Calculated properties

formula; space group; system; functional; result
YGaN2; P4/mmm; -; DFT (PBEsol); "density 6.232 g/cm³; mean distance to the nearest neighbour 2.305 Å; lattice constant a 3.285 Å; lattice constant c 4.610 Å; mean distance from the Ga site to its 6 nearest neighbours 2.317 Å"
Pd₅Ge₂Si₃; C2/m; under an applied pressure of 2 GPa; DFT (PBEsol); "longest distance from Pd to its first shell of neighbours 2.924 Å; change in volume -1.403 %"